First-principles data

AM05 gives Ge3 S1 Sn1 Te3 (space group #6) a formation energy from the elements of -0.2 eV/atom.

HSE06 predicts that Pb1 Sn3 (space group #122) has a formation energy from the elements of 0.1 eV/atom.

MACE-MPA-0+D3(BJ) (machine-learned potential) gives Ca5 Ga4 P8 Sr1 (space group #5) a formation energy from the elements of -0.9 eV/atom.

MACE-MPA-0 (machine-learned potential) gives Bi2 Hf1 O6 Sr1 (space group #146) a formation energy from the elements of -2.4 eV/atom.

LDA gives Ag2 Cl6 Hf1 (space group #162) (remark: doubtful: it includes the strain energy of another functional's geometry) a formation energy from the elements of -1.3 eV/atom.

HSE06 predicts that Cu1 Ga2 Ti6 (space group #189) (remark: doubtful: it includes the strain energy of another functional's geometry) has a formation energy from the elements of -0.3 eV/atom.

MACE-MPA-0 (machine-learned potential) predicts that O1 Sc2 Sn2 Ti2 (space group #139) has a formation energy from the elements of -1.2 eV/atom.

As measured, In2Te5 (phase not stated) has a formation enthalpy of -191.7 kJ/mol. r2SCAN+D3(BJ) gives In2Te5(I) (space group Cc) a formation energy from the elements of -0.3 eV/atom.